r²SCAN gives a (001)-oriented surface of MgF2 (Pbcn) a surface formation energy of 0.9 J/m^2.
r2SCAN+rVV10 gives the (111) surface of ScPdAs (P4/nmm) a surface formation energy of 1.4 J/m^2.
r²SCAN gives the (001) surface of Ir5Ga4Bi (P4/mmm) a surface formation energy of 0.0 J/m^2.
r2SCAN+rVV10 predicts that a (010)-oriented surface of SrPt (Cmcm) has a surface formation energy of 0.7 J/m^2.
r²SCAN gives a (112)-oriented surface of SrAuSi (I-4m2) a surface formation energy of 0.7 J/m^2.
PBE predicts that a (100)-oriented surface of Cs7Li2(PO4)2 (P-1) has a surface formation energy of 0.1 J/m^2.
r2SCAN+rVV10 predicts that a (010)-oriented surface of PbHfO4 (P2/c) has a surface formation energy of 1.2 J/m^2.
r2SCAN+rVV10 gives a (11-22)-oriented surface of Ba3MgSe2S3 (P63/mcm) a surface formation energy of 0.5 J/m^2.
r²SCAN gives the (332) surface of ZnAl8As9 (I-4m2) a surface formation energy of 0.8 J/m^2.
r²SCAN gives the (111) surface of Y2NiPt (Fm-3m) (no spin) a surface formation energy of 1.2 J/m^2.
r²SCAN gives a (111)-oriented surface of Sm2PtGe3 (Pmm2) a surface formation energy of 0.9 J/m^2.
PBE predicts that a (110)-oriented surface of CsCl-type HfIr has a surface formation energy of 1.4 J/m^2.
PBE predicts that a (001)-oriented surface of CsTh2Te6 (Amm2) (alternate slab termination) has a surface formation energy of 0.3 J/m^2.
r2SCAN+rVV10 gives a (001)-oriented surface of ThOTe (P4/nmm) a surface formation energy of 0.3 J/m^2.
PBE predicts that a (11-21)-oriented surface of YMgGa (P-62m) has a surface formation energy of 1.1 J/m^2.
r²SCAN predicts that a (10-11)-oriented surface of LuIr3B2 (P6/mmm) has a surface formation energy of 2.0 J/m^2.
r²SCAN gives a (20-21)-oriented surface of LaRh3B2 (P6/mmm) a surface formation energy of 1.6 J/m^2.
r2SCAN+rVV10 predicts that a (0001)-oriented surface of Au2InGa2Pb (R3m) has a surface formation energy of 0.5 J/m^2.
r²SCAN predicts that a (0001)-oriented surface of TaAsSeS (R-3m) has a surface formation energy of 0.0 J/m^2.
r2SCAN+rVV10 gives the (112) surface of HfVGe (I4/mmm) a surface formation energy of 2.3 J/m^2.
PBE gives the (001) surface of WPt (Pmma) a surface formation energy of 2.2 J/m^2.
PBE predicts that a (110)-oriented surface of Pa3Te (Pm-3m) has a surface formation energy of 1.5 J/m^2.
r²SCAN predicts that a (11-20)-oriented surface of Hg3Te2 (P-3m1) (remark: perhaps lowered by a distortion) has a surface formation energy of 0.1 J/m^2.
r²SCAN predicts that a (001)-oriented surface of CaLaRh2Ge2 (Pmma) has a surface formation energy of 0.5 J/m^2.
r²SCAN gives the (311) surface of cubic Laves phase SrPd2 (Fd-3m) a surface formation energy of 1.1 J/m^2.
r2SCAN+rVV10 gives a (11-20)-oriented surface of SrAlSiH (P3m1) a surface formation energy of 1.1 J/m^2.
r2SCAN+rVV10 predicts that a (0001)-oriented surface of CeThO4 (R-3m) has a surface formation energy of 0.6 J/m^2.
r²SCAN predicts that a (010)-oriented surface of ErPt (Cmcm) has a surface formation energy of 1.2 J/m^2.
r²SCAN predicts that a (01-12)-oriented surface of delafossite CuGaO2 has a surface formation energy of 0.9 J/m^2.
r2SCAN+rVV10 predicts that a (100)-oriented surface of Ba3RhO (Pnma) has a surface formation energy of 0.5 J/m^2.
r²SCAN predicts that a (001)-oriented surface of ThRu2P2 (I4/mmm) has a surface formation energy of 1.3 J/m^2.
r²SCAN predicts that a (11-20)-oriented surface of HfZrO2 (P-6) has a surface formation energy of 1.8 J/m^2.